RPBE-D3//r²SCAN+rVV10 run on Mo(CO)6-adsorbed hydroxylated m-HfO2 (-111) surface, 2.3 bridging and 2.3 terminal OH groups/nm², coverage 0.76 per nm², intact (remark: not checked against measurements; a bond of the surface opens) finished: adsorption energy, defined as E(adsorbate/surface) − E(surface) − E(free adsorbate) = -0.38 eV
optB88-vdW//r²SCAN+rVV10 run on methylated amorphous SiO2 with 2.8 Si-CH3/nm² and 1.4 OH/nm² (model of SiOCH), reaction O-H* + HfCp(NMe2)3 → O-Hf(NMe2)3* + CpH (HfCp(NMe2)3 = (cyclopentadienyl)tris(dimethylamido)hafnium), 1.45 nm² cell (remark: not checked against measurements; one patch of a glass that a learned potential made; the gaseous product is hardly bound there; the slab may have a lower form) finished: ΔE_rxn (separated reactants → adsorbed products) = -0.85 eV
r²SCAN+rVV10//rev-vdW-DF2 run on CHCHCHCH(CH)O_ads on molybdenum (111) (remark: the same calculation in rev-vdW-DF2 missed its lab check) finished: formation energy relative to CH4(g), H2O(g) and H2(g) = 4.01 eV
hybrid DFT (HSE06) run on cubic yttrium oxide in Ia-3, no. 206, N_O–H_i pair, in its lowest form at each charge (remark: the pair may not be bound; the supercell may bias an open shell's anisotropy; not checked against measurements) finished: lowest (most negative or least positive) strain derivative of the formation energy among defect orientations, (001) biaxial tension, charge state +3, Fermi level at the valence band maximum = -184 meV/%, upper bound over defect orientations of the formation energy change per unit tensile biaxial strain in the (001) plane, charge +3, Fermi level at VBM = -5 meV/%, strain derivative of the defect formation energy for uniaxial stress along [110] (tensile strain positive), charge state +3, EF at the VBM, minimum over defect orientations = -86 meV/%, formation energy change per unit tensile strain under [110] uniaxial stress, highest value over orientations, q = +3, EF at the valence band maximum = 21 meV/%
ωB97M-V//ωB97X-D3(BJ) run on gas-phase dissociation Ge(tBu)Cl3⁻ → Ge(tBu)Cl2⁻ + Cl (remark: not checked against measurements) finished: D(0 K) = 2.35 eV
r²SCAN + T-matrix run on α-alumina, Cu_Al, charge -2, Cu relaxed off the site (remark: not checked against measurements; the defect's scattering is probably a little low; a weak resonance can come from the cell's size) finished: resonance frequency for phonon scattering = 2.7 THz
transition-state theory on optB88-vdW//r²SCAN+rVV10 run on clean copper (111) surface, reaction Hf(NMe2)4 → Hf(NMe2)3* + NMe2* (Hf(NMe2)4 = tetrakis(dimethylamido)hafnium) at a full inhibitor layer of butylphosphonic acid (bound by BuPO3H2 → PC4H10O3* + ½ H2; 5.4 per nm²), less one molecule per cell,, 1.48 nm² cell, gas at 10 Pa (remark: not checked against measurements; a surface atom is drawn up, over an unknown barrier; from a constrained structure, not a true saddle; the final products' energy is unknown; the inhibitors move aside, over an unknown barrier; the reference layer relaxed to a lower form; with estimated vibrations) finished: log10(r_net / s⁻¹) per site at 150 °C, competing reactions neglected = -36.8, log10(r_net / s⁻¹) per site at 250 °C, competing reactions neglected = -30.8, log10(r_net / s⁻¹) per site at 350 °C, competing reactions neglected = -26.7
ωB97M-V//ωB97X-D3(BJ) run on gas-phase dissociation AlCl(OEt)⁺ → Al(OEt) + Cl⁺ (remark: not checked against measurements) finished: D(0 K) = 8.75 eV
rev-vdW-DF2 run on single Mo adatom on monolayer MoS2 (remark: the same calculation in r2SCAN+rVV10 missed its lab check on metal adatoms; functionals disagree on its spin) finished: adatom adsorption energy E_ads (gas-phase atom as zero, negative if bound) = -1.715 eV
LAK on r²SCAN geometries run on a-InGaZnO4 (low density, 4.75 g/cc), Zn atom (neighbours O at 1.96, 1.98, 2.02 and 2.02 Å; nearest metal Zn at 3.08 Å; 4.09 Å from the defect) at an O vacancy holding one H (charge 0; as H on metal; the missing O was bonded to 2 In and 1 Ga; nearest metals Ga at 1.8 Å, In at 2.0 Å, In at 3.0 Å, Zn at 3.1 Å and In at 3.8 Å) (remark: not checked against measurements; a learned potential made the glass; the isotropic part lacks core polarization; this form is never the stable one in HSE06) finished: contact hyperfine coupling to the Zn-67 nucleus = 3.9 MHz, principal ⁶⁷Zn hyperfine coupling constant of smallest magnitude = 2.2 MHz, ⁶⁷Zn HFC tensor principal value of intermediate magnitude = 3.3 MHz, largest-magnitude principal value of the ⁶⁷Zn hyperfine tensor = 6.2 MHz
r²SCAN+rVV10 run on organosilicate glass (SiCOH) with CH3/Si = 1 (Si22C22O33H66 model), one H2O molecule, at one cell's lowest site, centred 2.29 Å from the nearest atom of the undisturbed glass, closest contact H to O 2.09 Å, at rest (remark: the glass is a bond-switching model) finished: net charge of the molecule from Bader analysis = -0.02 e, longest molecular bond length = 0.972 Å, maximum displacement d_max of any glass atom = 0.27 Å, E_strain (glass) = 0.04 eV
ωB97X-D3(BJ) run on gaseous CpH finished: total dipole moment = 0.49 D
RPBE//rev-vdW-DF2 run on Ru(CO)5 adsorbed on Ru(0001) precovered with 7.5 H per nm², 1.59 nm² cell (remark: the same calculation in rev-vdW-DF2 missed its lab check on clean surfaces; a ligand is bound by another atom than usual; it may split as it lands) finished: energy of adsorption (negative = exothermic) = -1.60 eV
hybrid DFT (HSE06) run on Sc2Ni2In in P4/mbm, no. 127, r2SCAN structure finished: ballistic conductance per unit area across the (001) plane = 0.482 ×10¹⁵ S/m², ballistic conductance per unit area across the (100) plane = 0.225 ×10¹⁵ S/m², ballistic conductance per unit area across the (110) plane = 0.214 ×10¹⁵ S/m², ballistic conductance per unit area across the (101) plane = 0.469 ×10¹⁵ S/m², ballistic conductance per unit area across the (111) plane = 0.449 ×10¹⁵ S/m²
DFT-PBEsol run on B2 RuAl in Pm-3m, Cd on Al's site (remark: not checked against measurements) finished: relaxation volume = 5.9 Å3, dE_f/dε for biaxial strain in the (001) plane, tension positive = -84 meV/%, strain derivative of the defect formation energy under uniaxial tension along [100] = -28 meV/%
PBE0-D3(BJ)//ωB97X-D3(BJ) run on dissociative electron capture by gaseous AlCl2(PH3) to give AlCl(PH3) + Cl⁻ (remark: not checked against measurements) finished: 0 K thermochemical limit for the reaction = 0.04 eV